Simulation summary

MgAg2GeS4 (I-42m) was studied in PBEsol, where its calculated smallest direct gap equals 0.732 eV.
COS (R3m) (at 2 GPa) was studied in GW (G0W0 from r2SCAN), where its calculated smallest direct gap equals 8.301 eV.
Within LDA, rhombohedral UCdO$_4$ is found to have a calculated smallest direct gap of 2.171 eV.
C4H20B4F2N2O6 (P-1) (at 3 GPa) was studied in HISS+SOC, where its calculated smallest direct gap equals 5.957 eV.
Within SCAN0, C$_4$H$_{10}$N$_4$O$_2$ (P2$_1$/c) (+5.4% [010]/[001] shear strain) is found to have a calculated smallest direct gap of 6.808 eV.
Within HSE06, ZnCdSe$_4$ (P2$_1$/c) (+4.5% [001]/[010] shear strain) is found to have a calculated smallest direct gap of 1.814 eV, an energy relative to the unstrained cell of 4.468 meV/atom and a shear stress of 1.396 GPa.
Na4AlGa3O8 (P1) was studied in evGW0@PBEsol, where its calculated smallest direct gap equals 5.913 eV.
Within HSE06+D3, SnPt$_2$S$_4$Se$_2$ (P3m1) is found to have a calculated smallest direct gap of 1.720 eV.
Within HSE12s, Au$_2$AlGaO$_4$ (R-3m) (at the lattice parameters of Ag$_2$AlGaO$_4$) is found to have a calculated smallest direct gap of 2.728 eV, a shear modulus (Hill average) of 75.25 GPa, a Young's modulus (Hill average) of 200.1 GPa, an elastic constant C11 of 317.2 GPa, an elastic constant C12 of 113.4 GPa and an elastic constant C13 of 105.1 GPa.
H$_2$InCl$_5$ (P1) (at the lattice parameters of H$_2$GaCl$_5$) was studied in HSE06+D3, where its calculated smallest direct gap equals 5.113 eV and its hole mass (harmonic mean over directions) equals 2.095 m_e.
Cd$_5$Hg$_3$S$_7$Te (Cm) was studied in PBEsol, where its calculated smallest direct gap equals 0.202 eV.
C5H8Te3 (C2/c) was studied in GW (G0W0 from r2SCAN), where its calculated smallest direct gap equals 2.257 eV.
K$_2$PdS$_2$ (Cmc2$_1$) was studied in OFR2, where its calculated smallest direct gap equals 1.562 eV.
LaYAl$_2$O$_6$ (Imm2) (pressure: 12 GPa) was studied in r²SCAN, where its calculated smallest direct gap equals 4.649 eV.
Within rev-vdW-DF2, 2H-WTe$_2$ (pressure: 2 GPa) is found to have a calculated smallest direct gap of 1.058 eV.
Si (C2/m) was studied in LDA, where its calculated smallest direct gap equals 0.443 eV. When Si (phase not stated) is measured, the smallest direct gap is 3.4 eV (4.2 K, at the Γ point).
CaSi2O5 (Cmcm) was studied in HSE06, where its calculated smallest direct gap equals 6.328 eV.
SrCaBi$_4$O$_8$ (Cm) was studied in HSE06+D3, where its calculated smallest direct gap equals 4.004 eV.
Within HSE06, SrCaPb$_2$Te$_4$ (Imma) is found to have a calculated smallest direct gap of 2.446 eV.
Ga$_6$PAs$_5$ (C2) was studied in QSGW, where its calculated smallest direct gap equals 1.881 eV.
Pb2HfTiO6 (Fm-3m) was studied in HSE06, where its calculated smallest direct gap equals 3.589 eV and its hole mass (harmonic mean over directions) equals 0.448 m_e.
BaTl$_2$Se$_2$O$_8$ (R-3m) was studied in HSE06, where its calculated smallest direct gap equals 5.676 eV, its shear modulus (Hill average) equals 4.25 GPa, its Young's modulus (Hill average) equals 12.02 GPa, its elastic constant C11 equals 32.09 GPa, its elastic constant C12 equals 30.00 GPa and its elastic constant C13 equals 13.83 GPa.
AgZnGaSe$_3$ (Cm) (uniaxial strain ∥ [010]: +1.5%, transverse dimensions constant) was studied in HSEsol, where its calculated smallest direct gap equals 0.959 eV.
C$_2$H$_9$N$_4$S$_4$P (Cc) was studied in HISS, where its calculated smallest direct gap equals 4.438 eV and its hole mass (harmonic mean over directions) equals 2.114 m_e.
ScAlO$_3$ (P6$_3$/mmc) was studied in LDA, where its calculated smallest direct gap equals 3.186 eV.
SrGa$_2$AsPO$_7$ (R3) was studied in sX-LDA, where its calculated smallest direct gap equals 4.523 eV.
Within HSE12, Pd$_2$PtCd$_2$O$_8$ (C2/m) is found to have a calculated smallest direct gap of 3.198 eV and a median energy of the optical transitions of 6.482 eV.
Within HSE06, MgZn$_3$STe$_3$ (Amm2) (uniaxial strain ∥ [100]: +2%, transverse dimensions constant) is found to have a calculated smallest direct gap of 1.404 eV, a hole mass (harmonic mean over directions) of 0.370 m_e, an energy relative to the unstrained cell of 2.652 meV/atom and a uniaxial stress, positive in tension of 1.486 GPa.
PtC$_2$O$_4$ (P2$_1$/c) was studied in CAM-B3LYP, where its calculated smallest direct gap equals 5.924 eV and its median energy of the optical transitions equals 12.94 eV.
SrAu$_2$SnSe$_4$ (I222) (pressure: 8 GPa) was studied in mBJ, where its calculated smallest direct gap equals 0.299 eV.
Within HSE06, NaIBr (Cm) is found to have a calculated smallest direct gap of 1.741 eV.
Within r²SCAN, RbZnAuTe2 (Cmme) (+1.2% biaxial strain in the (010) plane) is found to have a calculated smallest direct gap of 2.099 eV.